Calculated properties

[r2SCAN meta-GGA] Sr2CuInO3S in P4/nmm, tetragonal: density = 5.55 g/cm³, energy above competing phases = 68 meV/atom, cohesive energy = 4.72 eV/atom
[r2SCAN meta-GGA] Ba2Zr3WF20 in P1, triclinic: density = 4.66 g/cm³, energy above competing phases = 36 meV/atom, cohesive energy = 5.63 eV/atom
[r2SCAN meta-GGA] CoHf7Zr8O32 in I-42m, tetragonal: density = 7.86 g/cm³, energy above competing phases = 67 meV/atom, cohesive energy = 7.40 eV/atom
[r²SCAN+rVV10] Na2WTe4O12 in C2/c, monoclinic: density = 5.85 g/cm³, energy above competing phases = -17 meV/atom, cohesive energy = 4.48 eV/atom [experimental value: density 5.66 g/cm³ (X-ray density, X-ray diffraction)]
[r²SCAN+rVV10] Ca2ZnSi2O7 in P-421m, tetragonal: density = 3.46 g/cm³, energy above competing phases = 5 meV/atom, cohesive energy = 5.99 eV/atom [experimental value: density 3.357 g/cm³ (hardystonite, X-ray)]
[r2SCAN meta-GGA] Zr2GaN in P63/mmc, hexagonal: density = 6.86 g/cm³, cohesive energy = 6.02 eV/atom, states at Fermi level = 0.308 per eV per atom
[r2SCAN meta-GGA] NiRu3P2 in Pmc21, orthorhombic: density = 9.32 g/cm³, energy above competing phases = 113 meV/atom, cohesive energy = 5.46 eV/atom, states at Fermi level = 0.77 per eV per atom
[r2SCAN meta-GGA] orthorhombic cobalt(II) orthovanadate: density = 4.79 g/cm³, energy above competing phases = 1 meV/atom, cohesive energy = 5.51 eV/atom [experimental value: density 4.7 g/cm³ (orthorhombic)]
[r2SCAN meta-GGA] rhombohedral potassium metaniobate in R3m, rhombohedral: density = 4.60 g/cm³, energy above competing phases = -65 meV/atom, cohesive energy = 5.92 eV/atom [experimental value: KNbO3 (orthorhombic, Amm2): density 4.617 g/cm³]
[r2SCAN meta-GGA] ZnZr4N3 in P63/mmc: density = 6.94 g/cm³, energy above competing phases = 61 meV/atom, cohesive energy = 6.32 eV/atom, states at Fermi level = 0.41 per eV per atom
[r2SCAN meta-GGA] LiLaTl in P-62m, hexagonal: density = 7.01 g/cm³, energy above competing phases = 2 meV/atom, cohesive energy = 2.94 eV/atom, states at Fermi level = 0.92 per eV per atom
[r²SCAN0] Bi11AsF36 in C2, monoclinic: density = 8.20 g/cm³, energy above competing phases = 43 meV/atom
[r²SCAN+rVV10] ReGa31Sb24As8 in Cm, monoclinic: density = 5.68 g/cm³, energy above competing phases = 60 meV/atom, cohesive energy = 3.22 eV/atom
[r²SCANh] Sr16CrGe15O48 in Fm-3m: density = 6.31 g/cm³, energy above competing phases = 79 meV/atom
[r²SCANh] CoIn7Ga8Al16O48 in C2, monoclinic: density = 4.78 g/cm³, energy above competing phases = 125 meV/atom
[vdW-DF-cx] NbPd2Te3 in P21/m, monoclinic: density = 8.05 g/cm³, energy above competing phases = 4 meV/atom, states at Fermi level = 0.53 per eV per atom
[r2SCAN meta-GGA] LiAlO2 in Pna21: density = 2.72 g/cm³, energy above competing phases = 6 meV/atom, cohesive energy = 5.67 eV/atom [experimental value: density 2.685 g/cm³ (β, orthorhombic)]
[r2SCAN meta-GGA] KGdSiS4 in P21/m, monoclinic: density = 3.36 g/cm³, energy above competing phases = 8 meV/atom, cohesive energy = 4.68 eV/atom
[r2SCAN meta-GGA] TaSn2 in Fddd: density = 10.36 g/cm³, energy above competing phases = 47 meV/atom, cohesive energy = 4.82 eV/atom, states at Fermi level = 0.51 per eV per atom
[DFT (PBEsol)] YTi7Nb8C16 in P-1, triclinic: density = 6.55 g/cm³, energy above competing phases = 40 meV/atom, states at Fermi level = 0.31 per eV per atom
[r2SCAN meta-GGA] Zr2IrAl3 in P63/mmc, hexagonal: density = 7.40 g/cm³, energy above competing phases = 11 meV/atom, cohesive energy = 5.72 eV/atom, states at Fermi level = 0.53 per eV per atom
[r²SCAN+rVV10] ordered AlAs0.25P0.75 in Amm2, orthorhombic: density = 2.73 g/cm³, energy above competing phases = 5 meV/atom, cohesive energy = 4.28 eV/atom
[r²SCAN0] Y8Sc7O20(AsO4) in P-1, triclinic, NSP calculation: density = 5.08 g/cm³
[r2SCAN meta-GGA] Ca2Mg2NiAs3 in P63/mmc, hexagonal: density = 3.97 g/cm³, energy above competing phases = 45 meV/atom, cohesive energy = 3.61 eV/atom, states at Fermi level = 0.31 per eV per atom
[r²SCAN0] Sr7MnSn8F48 in Fm-3m, cubic: density = 3.26 g/cm³, energy above competing phases = 16 meV/atom
[r2SCAN meta-GGA] LiLaSe2 in P21/c, monoclinic: density = 5.14 g/cm³, energy above competing phases = 1 meV/atom, cohesive energy = 4.65 eV/atom
[r²SCAN+rVV10] LaRuGa3 in Pm-3m, cubic: density = 7.94 g/cm³, cohesive energy = 4.58 eV/atom, states at Fermi level = 0.522 per eV per atom
[r²SCAN+rVV10] monoclinic hafnium(IV) oxide in P21/c, monoclinic, NSP calculation: density = 10.21 g/cm³, cohesive energy = 7.99 eV/atom [experimental value: HfO2 (monoclinic, P21/c): density 10.3 g/cm³ (powder), cohesive energy 7.81 eV per atom (atomization enthalpy at 298 K, thermochemical cycle)]
[r²SCAN+rVV10] MgBe4Te5 in I-4m2, tetragonal: density = 4.76 g/cm³, energy above competing phases = 37 meV/atom, cohesive energy = 3.53 eV/atom
[r2SCAN meta-GGA] CaMgGeO4 in Pnma: density = 3.73 g/cm³, energy above competing phases = 0 meV/atom, cohesive energy = 5.40 eV/atom
[r2SCAN meta-GGA] scheelite-type calcium molybdenum oxide: density = 4.27 g/cm³, energy above competing phases = -186 meV/atom, cohesive energy = 5.93 eV/atom [experimental value: density 4.35 g/cm³]
[r2SCAN meta-GGA] Ti8FeCu3 in P4/mmm, tetragonal: density = 5.83 g/cm³, energy above competing phases = 18 meV/atom, cohesive energy = 4.59 eV/atom, states at Fermi level = 0.56 per eV per atom